Simulation summary

RbLiHgF6 [P312] by PET-MAD-S 1.6 (machine-learned potential) (remark: without LO-TO splitting) -> highest zone-center phonon 466 cm-1
monoclinic ordered In₀.₅Al₀.₅Sb [P2/m] by DFT (r2SCAN) -> mean distance from the Al site to its 6 nearest neighbours 2.874 Å
hexagonal C1 Ge1 [P6̄m2] by DFT (r2SCAN) -> calculated band gap 0.74 eV
trigonal Nb1 S1 Se3 W1 [P3m1], biaxially strained by -1.6% in the (0001) plane by BEEF-vdW -> volume 21.8 Å³/atom
tetragonal At2 Mg1 [P4₂/nmc] by r²SCAN+D3(BJ) -> lowest optical phonon at the zone centre (negative if imaginary) 19.58 cm⁻¹
trigonal B3 P2 Sb1 [P3m1], biaxially strained by +0.5% in the (0001) plane by DFT (r2SCAN) -> volume 13.9 Å³/atom
tetragonal O4 Sc1 Ta1 [I4₁md] by DFT (r2SCAN) -> hole mass (harmonic mean over directions) 2.139 m_e
trigonal Ga5 In1 N6 [P3m1] by DFT (r2SCAN) -> density 6.291 g/cm³, mean distance to the nearest neighbour 1.953 Å, lattice constant a 3.235 Å, lattice constant c 15.95 Å, mean distance from the N site to its 4 nearest neighbours 1.987 Å
tetragonal Fe1 Ni1 Si2 Zr1 [I4̄m2] by optPBE-vdW -> volume 13.9 Å³/atom
tetragonal K1 Li2 Rb1 S2 [P4mm] by AM05 -> calculated smallest direct gap 3.003 eV
PbSnTeSe [P21/m] by HISS+SOC -> calculated smallest direct gap 0.627 eV
cubic Mg3 Ni1 O4 [Pm3̄m], uniaxially strained by -1.5% along [110] by r²SCAN+rVV10 -> magnetic moment 0.00 μB/atom
KInTe2 [I4/mcm] by M05-2X -> calculated smallest direct gap 4.526 eV
tetragonal Be1 Li2 Sn1 Te4 [I4̄] by rMGGAC -> hole mass (harmonic mean over directions) 0.496 m_e
Li2RbPSeS3 [Cm] by DFT (PBEsol) -> mean electronic relative permittivity 4.441, long-wavelength refractive index (mean over directions) 2.107
triclinic Ag1 Br1 Cl3 Ga1 [P1] by DFT (r2SCAN) -> electron effective mass 0.47 m_e
tetragonal Fe1 Pd1 Pt1 Ta1 [I4̄m2], biaxially strained by -1% in the (001) plane by DFT (PBEsol) -> density of states within about 0.2 eV of the Fermi level 1.097 states/eV per atom, mean Fermi velocity 2.352 10⁵ m/s, spin polarisation near the Fermi level -69.42 %, largest spin moment on one atom 2.061 μB, energy relative to the unstrained cell 2.826 meV/atom, mean in-plane stress, positive in tension -3.111 GPa
tetragonal Au1 P2 Y1 [I4̄m2] by DFT (PBEsol) -> volume 19.3 Å³/atom
InGaP2 [Cmmm], at 1.5 GPa by r²SCAN+D3(BJ) -> calculated band gap 1.42 eV [lab value: InGaP2 (phase not stated): band gap = 1.83 eV (p-type)]
orthorhombic In1 N3 Sc2 [Cmcm] by DFT (r2SCAN) (remark: without LO-TO splitting) -> highest zone-center phonon 587 cm-1
Sr3CaGa2 [P4/mmm] by DFT-LDA -> volume 32.0 Å³/atom
tetragonal Nb3 W5 [P4̄m2] by HISS -> volume 16.8 Å³/atom
berndtite (SnS₂) [P3̄m1], uniaxially strained by -1% along [11̄00] by r²SCAN+rVV10 -> energy relative to the unstrained cell 0.949 meV/atom, uniaxial stress, positive in tension -1.260 GPa
Pd3MgO6 [Cmmm] by r²SCAN+rVV10 -> volume 10.9 Å³/atom